Simulation summary

* La3P2S (space group Immm): r²SCAN+rVV10 mean net atomic charge of La from Bader analysis 1.68 e, mean net atomic charge of P from Bader analysis -1.79 e, mean net atomic charge of S from Bader analysis -1.45 e
* Ta6PdAu (space group Pm-3): r²SCAN mean net atomic charge of Ta from Bader analysis 0.56 e, mean net atomic charge of Pd from Bader analysis -1.53 e, mean net atomic charge of Au from Bader analysis -1.85 e
* Bi2FeO6 (space group P42/mnm, No. 136): r²SCAN+U mean net atomic charge of Bi from Bader analysis 2.45 e, mean net atomic charge of Fe from Bader analysis 1.95 e, mean net atomic charge of O from Bader analysis -1.14 e
* LaInBr (space group R-3m, No. 166): r²SCAN+rVV10 mean net atomic charge of La from Bader analysis 1.62 e, mean net atomic charge of In from Bader analysis -0.86 e, mean net atomic charge of Br from Bader analysis -0.77 e
* Dy9Sb5O5 (space group P4/n, No. 85): r²SCAN mean net atomic charge of Dy from Bader analysis 1.81 e, mean net atomic charge of Sb from Bader analysis -1.81 e, mean net atomic charge of O from Bader analysis -1.45 e
* YNiSi2 (space group R-3m, No. 166): r²SCAN mean net atomic charge of Y from Bader analysis 1.64 e, mean net atomic charge of Ni from Bader analysis -0.85 e, mean net atomic charge of Si from Bader analysis -0.39 e
* KYMnSe3 (space group Cmcm, No. 63): r²SCAN+rVV10 mean net atomic charge of K from Bader analysis 0.83 e, mean net atomic charge of Y from Bader analysis 1.95 e, mean net atomic charge of Mn from Bader analysis 1.01 e, mean net atomic charge of Se from Bader analysis -1.26 e
* YSc3Te2 (space group C2/m, No. 12): r²SCAN+rVV10 mean net atomic charge of Y from Bader analysis 1.57 e, mean net atomic charge of Te from Bader analysis -1.51 e
* Ni3Au2Ga8 (space group Cmmm): r²SCAN mean net atomic charge of Ni from Bader analysis -0.45 e, mean net atomic charge of Au from Bader analysis -0.98 e, mean net atomic charge of Ga from Bader analysis 0.41 e
* Zr5VAu2 (space group P-4m2, No. 115): r²SCAN mean net atomic charge of Zr from Bader analysis 0.88 e, mean net atomic charge of V from Bader analysis 0.19 e, mean net atomic charge of Au from Bader analysis -2.28 e
* HfIn (space group P2/m, No. 10): r²SCAN mean net atomic charge of Hf from Bader analysis 0.73 e, mean net atomic charge of In from Bader analysis -0.73 e
* MgTa4Rh5 (space group P4/mmm, No. 123): r²SCAN mean net atomic charge of Mg from Bader analysis 1.57 e, mean net atomic charge of Ta from Bader analysis 1.16 e, mean net atomic charge of Rh from Bader analysis -1.24 e
* CaPd4P2 (space group Cmmm, No. 65): r²SCAN mean net atomic charge of Ca from Bader analysis 1.43 e, mean net atomic charge of Pd from Bader analysis -0.21 e, mean net atomic charge of P from Bader analysis -0.30 e
* Er4Po3S4 (space group C2/m): r²SCAN+rVV10 mean net atomic charge of Er from Bader analysis 1.89 e, mean net atomic charge of Po from Bader analysis -0.77 e, mean net atomic charge of S from Bader analysis -1.32 e
* Tl2Cr3S6 (space group C2/m, No. 12): r²SCAN mean net atomic charge of Tl from Bader analysis 0.68 e, mean net atomic charge of Cr from Bader analysis 1.41 e, mean net atomic charge of S from Bader analysis -0.93 e
* Fe3Pd12Au (space group P4/mmm, No. 123): r²SCAN mean net atomic charge of Fe from Bader analysis 0.85 e, mean net atomic charge of Pd from Bader analysis -0.20 e, mean net atomic charge of Au from Bader analysis -0.19 e